We ran r2SCAN+rVV10 on amorphous B₀.₅₇C₀.₂₅N₀.₁₈ (mass density 1.877 g cm⁻³) (remark: a learned potential made the glass) and found that its vibrational specific heat (harmonic, T = 500 K) is 1.48 J/g·K and its vibrational specific heat (harmonic, T = 600 K) is 1.63 J/g·K.
When amorphous Te₀.₃₉Ge₀.₂₈Sb₀.₂₇Se₀.₀₆ is calculated with r2SCAN+rVV10 (remark: a learned potential made the glass), the vibrational specific heat (harmonic, T = 100 K) is 0.184 J/g·K, the vibrational specific heat (harmonic, T = 150 K) is 0.207 J/g·K, the vibrational specific heat (harmonic, T = 200 K) is 0.217 J/g·K, the vibrational specific heat (harmonic, T = 250 K) is 0.222 J/g·K, the vibrational specific heat (harmonic, T = 300 K) is 0.225 J/g·K and the vibrational specific heat (harmonic, T = 400 K) is 0.228 J/g·K.
When amorphous Co₀.₆₅Fe₀.₂₂Nb₀.₁₃ is calculated with r2SCAN (remark: a learned potential made the glass; some cells are partly ordered), the vibrational specific heat (harmonic, T = 100 K) is 0.226 J/g·K, the vibrational specific heat (harmonic, T = 150 K) is 0.301 J/g·K, the vibrational specific heat (harmonic, T = 200 K) is 0.337 J/g·K, the vibrational specific heat (harmonic, T = 250 K) is 0.357 J/g·K, the vibrational specific heat (harmonic, T = 300 K) is 0.369 J/g·K and the vibrational specific heat (harmonic, T = 400 K) is 0.381 J/g·K.
We ran r2SCAN+rVV10 on amorphous Zn₀.₄₆In₀.₂₆Si₀.₁₅Ga₀.₁₃O₁.₃₄ (remark: a learned potential made the glass) and found that its vibrational specific heat (harmonic, T = 500 K) is 0.548 J/g·K and its vibrational specific heat (harmonic, T = 600 K) is 0.567 J/g·K.
We ran r2SCAN on amorphous Al-Cu-Fe (25 at.% Cu and 12.5 at.% Fe, balance Al) (remark: a learned potential made the glass; some cells are partly ordered) and found that its vibrational specific heat (harmonic, T = 500 K) is 0.603 J/g·K and its vibrational specific heat (harmonic, T = 600 K) is 0.610 J/g·K.
We ran r2SCAN+rVV10 on amorphous In₀.₅Si₀.₃W₀.₂O₁.₉₅ (remark: a learned potential made the glass) and found that its vibrational specific heat (harmonic, T = 500 K) is 0.471 J/g·K and its vibrational specific heat (harmonic, T = 600 K) is 0.491 J/g·K.
We ran r2SCAN on amorphous Ni-P (20 at.% P, balance Ni) (remark: a learned potential made the glass) and found that its vibrational specific heat (harmonic, T = 100 K) is 0.239 J/g·K, its vibrational specific heat (harmonic, T = 150 K) is 0.328 J/g·K, its vibrational specific heat (harmonic, T = 200 K) is 0.377 J/g·K, its vibrational specific heat (harmonic, T = 250 K) is 0.405 J/g·K, its vibrational specific heat (harmonic, T = 300 K) is 0.423 J/g·K and its vibrational specific heat (harmonic, T = 400 K) is 0.442 J/g·K.
We ran r2SCAN on amorphous Ti₀.₆₁W₀.₁₈Co₀.₁₅Mo₀.₀₆ (remark: a learned potential made the glass; some cells are partly ordered) and found that its vibrational specific heat (harmonic, T = 100 K) is 0.196 J/g·K, its vibrational specific heat (harmonic, T = 150 K) is 0.252 J/g·K, its vibrational specific heat (harmonic, T = 200 K) is 0.279 J/g·K, its vibrational specific heat (harmonic, T = 250 K) is 0.293 J/g·K, its vibrational specific heat (harmonic, T = 300 K) is 0.302 J/g·K and its vibrational specific heat (harmonic, T = 400 K) is 0.311 J/g·K.
We ran r2SCAN+rVV10 on amorphous Al46La24B16Si14 oxide (remark: a learned potential made the glass) and found that its vibrational specific heat (harmonic, T = 500 K) is 0.693 J/g·K and its vibrational specific heat (harmonic, T = 600 K) is 0.730 J/g·K.
We ran r2SCAN+rVV10 on amorphous Se₀.₆₃Ge₀.₃₁Te₀.₀₆ (remark: a learned potential made the glass) and found that its vibrational specific heat (harmonic, T = 500 K) is 0.305 J/g·K and its vibrational specific heat (harmonic, T = 600 K) is 0.307 J/g·K.
We ran r2SCAN+rVV10 on amorphous Ge9Ag5Te66S20 (remark: a learned potential made the glass) and found that its vibrational specific heat (harmonic, T = 100 K) is 0.186 J/g·K, its vibrational specific heat (harmonic, T = 150 K) is 0.210 J/g·K, its vibrational specific heat (harmonic, T = 200 K) is 0.223 J/g·K, its vibrational specific heat (harmonic, T = 250 K) is 0.229 J/g·K, its vibrational specific heat (harmonic, T = 300 K) is 0.233 J/g·K and its vibrational specific heat (harmonic, T = 400 K) is 0.237 J/g·K.
We ran r2SCAN+rVV10 on amorphous Se₀.₉₅In₀.₀₅ (remark: a learned potential made the glass) and found that its vibrational specific heat (harmonic, T = 500 K) is 0.304 J/g·K and its vibrational specific heat (harmonic, T = 600 K) is 0.305 J/g·K.
When amorphous S₀.₅Te₀.₃₇Ge₀.₁₃ is calculated with r2SCAN+rVV10 (remark: a learned potential made the glass), the vibrational specific heat (harmonic, T = 500 K) is 0.332 J/g·K and the vibrational specific heat (harmonic, T = 600 K) is 0.336 J/g·K.
When amorphous hafnium aluminum silicon zirconium oxynitride (Al/(Hf+Al+Si+Zr) = 0.14, Si/(Hf+Al+Si+Zr) = 0.05, Zr/(Hf+Al+Si+Zr) = 0.05, N/(N+O) = 0.33) is calculated with r2SCAN+rVV10 (remark: a learned potential made the glass), the vibrational specific heat (harmonic, T = 100 K) is 0.117 J/g·K, the vibrational specific heat (harmonic, T = 150 K) is 0.174 J/g·K, the vibrational specific heat (harmonic, T = 200 K) is 0.221 J/g·K, the vibrational specific heat (harmonic, T = 250 K) is 0.257 J/g·K, the vibrational specific heat (harmonic, T = 300 K) is 0.284 J/g·K and the vibrational specific heat (harmonic, T = 400 K) is 0.320 J/g·K.
We ran r2SCAN+rVV10 on amorphous Sb₀.₅₉Se₀.₄₁ (remark: a learned potential made the glass) and found that its vibrational specific heat (harmonic, T = 100 K) is 0.190 J/g·K, its vibrational specific heat (harmonic, T = 150 K) is 0.214 J/g·K, its vibrational specific heat (harmonic, T = 200 K) is 0.224 J/g·K, its vibrational specific heat (harmonic, T = 250 K) is 0.229 J/g·K, its vibrational specific heat (harmonic, T = 300 K) is 0.232 J/g·K and its vibrational specific heat (harmonic, T = 400 K) is 0.235 J/g·K.
When amorphous Si₀.₇₆Zr₀.₂₄Ox is calculated with r2SCAN+rVV10 (remark: a learned potential made the glass; the cells have voids), the vibrational specific heat (harmonic, T = 100 K) is 0.234 J/g·K, the vibrational specific heat (harmonic, T = 150 K) is 0.362 J/g·K, the vibrational specific heat (harmonic, T = 200 K) is 0.467 J/g·K, the vibrational specific heat (harmonic, T = 250 K) is 0.553 J/g·K, the vibrational specific heat (harmonic, T = 300 K) is 0.625 J/g·K and the vibrational specific heat (harmonic, T = 400 K) is 0.731 J/g·K.